orthorhombic Fe2Rh2Pt5 (No. 69), (001) surface, 11.5-Å-thick slab
functional: r2SCAN meta-GGA
mean nearest-neighbour distance: 2.648 Å
film thickness t from the outermost nuclear positions: 9.700 Å
shortest interatomic distance d_min: 2.620 Å

hexagonal Zr6GeSb2 (No. 189), (10-10) surface, 19.5-Å-thick slab
functional: r2SCAN meta-GGA
mean nearest-neighbour distance: 2.844 Å
film thickness t from the outermost nuclear positions: 17.80 Å
shortest interatomic distance d_min: 2.713 Å

MgCdSe2 (Cm), (010) surface, 8.5 Å film
functional: HSE06 hybrid DFT
mean nearest-neighbour distance: 2.550 Å
film thickness t from the outermost nuclear positions: 6.836 Å
shortest interatomic distance d_min: 2.505 Å

tetragonal Ta5Mo4 (No. 139), (100) surface, 9.6-Å-thick slab
functional: r2SCAN meta-GGA
mean nearest-neighbour distance: 2.690 Å
film thickness t from the outermost nuclear positions: 8.174 Å
shortest interatomic distance d_min: 2.574 Å

orthorhombic Ag2SnSe3 (No. 44), (010) surface, 18.9-Å-thick slab
functional: r2SCAN meta-GGA
mean nearest-neighbour distance: 2.556 Å
film thickness t from the outermost nuclear positions: 17.13 Å
shortest interatomic distance d_min: 2.490 Å

tetragonal Al5P2Sb3 (No. 119), (100) surface, 8.3-Å-thick slab
functional: r2SCAN meta-GGA
mean nearest-neighbour distance: 2.472 Å
film thickness t from the outermost nuclear positions: 7.261 Å
shortest interatomic distance d_min: 2.341 Å

trigonal CrWCN (No. 156), (11-20) surface, 7.0-Å-thick slab
functional: DFT (PBEsol)
mean nearest-neighbour distance: 1.988 Å
film thickness t from the outermost nuclear positions: 5.512 Å
shortest interatomic distance d_min: 1.885 Å

tetragonal HfTiMnRh (No. 99), (110) surface, 10.9-Å-thick slab
functional: r2SCAN meta-GGA
remark: doubtful
mean nearest-neighbour distance: 2.613 Å
film thickness t from the outermost nuclear positions: 9.139 Å
shortest interatomic distance d_min: 2.526 Å

CaWO4 (I41/a), (101) surface, 4.7 Å film
functional: r2SCAN meta-GGA
mean nearest-neighbour distance: 1.862 Å
film thickness t from the outermost nuclear positions: 4.323 Å
shortest interatomic distance d_min: 1.772 Å

GaAlN2, (010) thin film, around 8 angstroms thick, outermost gallium swapped out for indium
functional: DFT (PBEsol)
mean nearest-neighbour distance: 2.026 Å
geometric thickness (center to center of the outermost atoms): 6.676 Å
nearest-neighbor distance between a substituted site and the rest of the film: 2.179 Å

Co2V2O7 (C2/m), (010) surface, 8.5 Å film
functional: HSE06 hybrid DFT
mean nearest-neighbour distance: 1.744 Å
film thickness t from the outermost nuclear positions: 7.267 Å
shortest interatomic distance d_min: 1.672 Å

MoPtNi2 (I4/mmm), (100) surface, 9.3 Å film
functional: r2SCAN meta-GGA
mean nearest-neighbour distance: 2.547 Å
film thickness t from the outermost nuclear positions: 7.504 Å
shortest interatomic distance d_min: 2.500 Å

KCaSbI6 (P312), (11-20) surface, 15.7 Å film
functional: HSE06 hybrid DFT
mean nearest-neighbour distance: 3.029 Å
film thickness t from the outermost nuclear positions: 14.93 Å
shortest interatomic distance d_min: 2.810 Å

MnO2 (Fd-3m), (001) surface, 4.0 Å film
functional: HSE06 hybrid DFT
remark: not the ground state
mean nearest-neighbour distance: 1.784 Å
film thickness t from the outermost nuclear positions: 2.192 Å
shortest interatomic distance d_min: 1.777 Å

tetragonal TiCo4Ge6 (No. 121), (001) surface, 12.7-Å-thick slab
functional: r2SCAN meta-GGA
mean nearest-neighbour distance: 2.331 Å
film thickness t from the outermost nuclear positions: 12.38 Å
shortest interatomic distance d_min: 2.223 Å

monoclinic CsTlTeSe2 (No. 12), (010) surface, 8.1-Å-thick slab
functional: r2SCAN meta-GGA
mean nearest-neighbour distance: 2.967 Å
film thickness t from the outermost nuclear positions: 5.562 Å
shortest interatomic distance d_min: 2.620 Å